Simulation summary

| Formula | Space group | System | Theory | Remark | Isotropic part of the ¹¹⁵In hyperfine interaction [MHz] | ¹¹⁵In anisotropic HF coupling A_aniso (A∥ = A_iso + 2A_aniso) [MHz] |
|---|---|---|---|---|---|---|
| bixbyite In2O3 | Ia-3 | Mg on In's site next to Zr on In's site, charge +1, spin 1/2, on the In site with 6 O at a mean 2.18 Å and the In site with 6 O at a mean 2.19 Å, about C1 symmetry, nucleus: In with 6 O at 2.12 to 2.29 Å, 2.29 Å from the atom with the most spin | PBEsol on HSE06 geometries | the isotropic part lacks core polarization | -53.5 | -1.94 |
| InGaZnO4 | P2/m | Li on Zn's site next to Li on Zn's site, Ga and Zn ordered in rows, charge -1, spin 1/2, about Cs symmetry, nucleus: In with 6 O at 2.14 to 2.26 Å, 3.06 Å from the atom with the most spin | DD-PBE0 on HSE06 geometries | the isotropic part lacks core polarization | -18.3 | -0.54 |
| zinc-blende InP | - | O–Si defect pair (O(P)–Si(In)), charge +1, spin 1/2, about Cs symmetry, nucleus: In with 3 P at 2.54 to 2.56 Å, with the most spin, mean of 2 alike | r²SCAN on HSE06 geometries | this charge is never the stable one; the isotropic part lacks core polarization; in a test radical the isotropic part was over 25% off the all-electron value | 943 | 68.9 |
| diamond cubic Si | - | Au–In defect pair (Au(Si)–In(Si)), charge +1, spin 1/2, about Cs symmetry, nucleus: In with 3 Si at 2.54 to 2.55 Å and 1 Au at 2.73 Å, part of the defect, 4.03 Å from the atom with the most spin | PBEsol on HSE06 geometries | the isotropic part lacks core polarization | -37.0 | 13.0 |
| polar orthorhombic HfO2 | Pca21 | Hf-site In, charge +1, spin 1, about C1 symmetry, nucleus: In with 7 O at 2.06 to 2.44 Å, part of the defect, 2.33 Å from the atom with the most spin | DD-PBE0 on HSE06 geometries | a lower, rearranged state exists; the electron may be partly the host's own; the isotropic part lacks core polarization | -82.7 | 1.06 |
| cassiterite (SnO2) | - | In–N defect pair (In(Sn)–N(O)), charge +3, spin 1/2, about C1 symmetry, nucleus: In with 4 O at 1.97 to 2.23 Å and 1 N at 2.29 Å, part of the defect, 2.29 Å from the atom with the most spin | DD-PBE0 on HSE06 geometries | the isotropic part lacks core polarization | 54.6 | 19.7 |